Compound	Symmetry	System	Method	Remark	Result
monoclinic Ga₂O₃	-	Pt on the Ga site (Pt_Ga), Wyckoff letter i, multiplicity 4, bonded to 6 O, mean bond length 2.00 Å	DFT-HSE06	a lower state may be missing	zero-phonon energy for hole capture at a centre of charge 0 3.54 eV; lattice relaxation energy for hole capture by the 0 charge state 1.55 eV; ⟨ħω⟩ (h⁺ capture, initial q = 0) 58 meV; lower bound to the Huang-Rhys S factor for hole capture at a centre in charge state 0 26.8; classical activation energy for non-radiative capture of a hole by the defect with charge 0 0.64 eV; emission peak energy for radiative hole capture in charge state 0 1.99 eV
zinc-blende GeSi	F4̄3m, no. 216	Ni on the Si site (Ni_Si)	DFT-HSE06	this method missed its lab check on levels	E_ZPL (electron capture, initial charge 0) 0.70 eV